Calculated properties

Calculations on CaYIr4 (No. 216) with PET-OMat-S (machine-learned potential) yield a longitudinal speed of sound in a polycrystal of 4.450 km/s, a transverse speed of sound in a polycrystal of 2.255 km/s and an elastic Debye temperature of 286.4 K.

With r2SCAN+D3(BJ), we obtain for BaSrBi2B2S8 (No. 8) a hole mass (harmonic mean over directions) of 0.716 m_e.

With r2SCAN+SOC, we obtain for BaZn2GeSn (No. 107) a formation energy of -0.43 eV per atom.

Calculations on TiSi2-type RuAl2 with DFT (LDA) yield a volume of 13.4 Å³ per atom.